Simulation summary

threefold-coordinated Si atom (two Si neighbors, one Ge neighbor, one dangling bond) near the interface of nitrided SiO2 on Si0.75Ge0.25(110) strained to the in-plane lattice constant of Si, Si0.75Ge0.25 side of interface 2, d = 1.0 Å by HISS (remark: one site in one model; one charge is only metastable; the same calculation in HSE06 failed its lab check on Si and SiC) -> energy of the +1/0 transition level relative to the valence-band edge of Si0.75Ge0.25 -0.09 eV